Calculated properties

Task: estimate the r²SCAN result for W segregant at the Ta-terminated Ir(111)/WC-type TaN(0001) coincidence interface (energetically preferred site, 1.02 nm² of interface per solute atom, 16:13 surface cells matched at 13.9°, mismatch strain of 2.7% and 2.7% taken up by TaN) (remark: an idealized interface, with no sites tried inside the TaN).
Answer: d_min(W-Ir) at the W solute 2.68 Å, W solute charge from Bader analysis 1.35 e and Voronoi cell volume of the W solute 14.1 Å³